Computed values

crystal & space group & case & theory & result \\
\hline
Mo₃VSeTe₇ & P3m1, trigonal & As-for-Te substitution (As(Te)) (site 6 of 7), on 1 of 21 sublattice sites & r2SCAN+rVV10 & ΔE_sub 0.78 eV \\
Ba₅GaSi₂ & Fmmm, orthorhombic & La-for-Ba substitution (La(Ba)) (13-fold site), on 1 of 20 sublattice sites & HSE06 & ΔE_sub -0.42 eV \\
Al₄NAs₃ & C2, monoclinic & neutral As vacancy defect (Vac(As)) (site 2 of 2), simulation box of 48 atoms & HSE12s & density of electronic states g(E) within roughly 0.4 eV on either side of the Fermi level 0.130 states/eV per atom \\
Hf2TiS3Se3 & R3 & - & rev-vdW-DF2 & enthalpy of formation -1.45 eV per atom \\